Calculated properties

PBEsol gives BaSrTi2O6 (Pmm2) (1 + 1 superlattice) a computed E_gap of 1.82 eV. Experimentally, Ba0.5Sr0.5TiO3 (alloy, Pm-3m) has an optical gap of 3.05 eV (film, spin-coated at 5500 rpm on Si, annealed at 850 C, Tauc plot from reflectance).